According to LAK on r²SCAN geometries, a Zn atom (bonded to 4 O; 3.02 Å from the defect) at interstitial H (charge -1; as a hydroxyl; nearest metals Zn at 2.4 Å, In at 2.5 Å, Zn at 2.6 Å, Zn at 3.0 Å and In at 3.0 Å) in amorphous InGaZnO_x (In/Ga/Zn molar ratio 2/1/2) (remark: such values missed their lab check; a learned potential made the glass; it may ionize in a larger cell; metals trap two of the electrons, and in HSE06 such forms are almost never as stable as charge +1; includes a lasting rearrangement of the glass; the sign means little, as η is near 1) has a zinc-67 quadrupolar coupling C_Q of 17.6 MHz.
According to HISS, a vacancy on the Ga site near the interface of HfO2 and GaN (0001) (4.2 Å into the GaN from interface 2, the N face, (000-1), of GaN against HfO2, at a site bonded to 4 N, Fermi level at the VBM of GaN, against α-Ga) (remark: one site in one model; the defect moves or rebonds away from this site; includes a wider rearrangement of the stack; not converged with the cell's size; a hybrid's energy for a metal is a doubtful reference; not checked against measurements) has an E_form(q = +4) of 2.08 eV.